HSE06 hybrid DFT run on orthorhombic Co5NiGa6(010) surface in Cmmm, no. 65, 12.0 Å thick finished: net magnetization = 0.6 μ_B/atom
HSE06 hybrid DFT run on monoclinic In3GaP2Sb2 in Pm, no. 6 finished: average DOS within approximately ±0.4 eV of the Fermi level = 0.049 states/eV per atom
OFR2 run on Si5Ge2Sn3 in Imm2 finished: computed energy gap between occupied and unoccupied states = 0.084 eV
GGA-PBEsol run on tetragonal YScSn in P4/nmm, no. 129, neutral antisite tin on the scandium sublattice, vs. pure elements, 24 atoms/cell finished: defect formation energy = -0.1 eV
r2SCAN meta-GGA run on full-Heusler MnRu2Sb, chromium substituting for manganese, 1 out of 8 finished: substitutional energy = 0.4 eV
r2SCAN meta-GGA run on rhombohedral InSnI3(0001) surface in R-3, no. 148, 7.8 Å thick finished: CBM depth below vacuum = 2.8 eV
r²SCAN0 run on VAl4O7 in Cmcm, neutral O vacancy (site 3 of 3), 24-atom cell finished: computed largest eigenvalue gap in the neighborhood of the Fermi level = 4.219 eV, computed energy gap between occupied and unoccupied states = 4.219 eV, total spin magnetic moment of the cell = 6 μ_B, maximum site-projected spin moment = 2.475 μ_B
SevenNet-0 (machine-learned potential) run on tetragonal La3Ti2N6 in I4/mmm, no. 139 finished: volume = 15 Å³/atom
GGA-PBEsol run on Al2SnTe in I-42d (remark: doubtful) finished: one-third of the trace of the high-frequency dielectric tensor = 13.68, direction-averaged n(0) = 3.699
DD-PBE0 run on Mg3MnN3 in Cmcm, P substituting for N (6-fold site), 1 in 12 finished: computed largest eigenvalue gap in the neighborhood of the Fermi level = 0.993 eV, computed energy gap between occupied and unoccupied states = 0.993 eV, total spin magnetic moment of the cell = 0.000 μ_B, maximum site-projected spin moment = 1.720 μ_B
GGA-PBEsol run on cubic Mo6IrCu in Pm-3, no. 200, neutral antisite molybdenum on the iridium sublattice, vs. pure elements, 32 atoms/cell finished: defect formation energy = 0.9 eV
r2SCAN meta-GGA run on cubic barium disilicide, tellurium substituting for silicon, 1 out of 16 finished: length of lattice vector a = 6.831 angstrom, mean distance between the dopant and its 3 nearest neighbours = 2.853 angstrom, change in average atomic volume = 4.095 %
r²SCAN+rVV10 run on γ-MoC in P-6m2, Mg substituting for Mo, 1 in 18 finished: substitutional energy = 3.6 eV
GGA-PBEsol run on MgSn5 in P-62m, (10-10) surface, 9.8 Å film finished: work function Φ = 4.0 eV
HSE06 hybrid DFT run on KAgInCl6 in C2, (100) surface, 13.8 Å film (remark: doubtful: the gap is so narrow that the bands may be crossed or inverted) finished: computed energy gap = 0.0 eV
HSE06 hybrid DFT run on IrAs3 in Im-3, Pd substituting for Ir, 1 in 8 finished: computed energy gap between occupied and unoccupied states = 0.000 eV
HSE06 hybrid DFT run on hafnium disulphide (HfS2), sheet finished: computed largest eigenvalue gap in the neighborhood of the Fermi level = 2.184 eV, computed energy gap between occupied and unoccupied states = 2.184 eV
r2SCAN meta-GGA run on trigonal Ga6SbAs5 in P31m, no. 157, beryllium substituting for gallium (site 2 of 3), 1 out of 18 finished: computed largest eigenvalue gap in the neighborhood of the Fermi level = 0.719 eV, computed energy gap between occupied and unoccupied states = 0.000 eV
GGA-PBEsol run on PtAg2Cu3 in R3m, (11-20) surface, 5.4 Å film finished: surface formation energy = 1.6 J m⁻²
optB88-vdW run on monoclinic Mg2Cu4SiGeS6Se2 in Cm, no. 8 finished: hole conductivity effective mass (directional harmonic mean) = 0.556 m_e
GGA-PBEsol run on tetragonal Zr3Pd5(110) surface in P4/mmm, no. 123, 9.7 Å thick finished: surface formation energy = 1.6 J m⁻²
r2SCAN meta-GGA run on tetragonal Sc5PSe4 in I4/m, no. 87 finished: length of lattice vector a = 8.632 angstrom, lattice constant c = 5.411 angstrom
HSE06 hybrid DFT run on tetragonal BaPt4Si4 in I4/m, no. 87 finished: average DOS within approximately ±0.2 eV of the Fermi level = 0.148 states/eV per atom
HSE06 hybrid DFT run on tetragonal Y4Rh3Au in P4/mmm, no. 123, lanthanum substituting for yttrium (13-fold site), 1 out of 16 (remark: doubtful: it includes the strain energy of another functional's geometry) finished: substitutional energy = 0.6 eV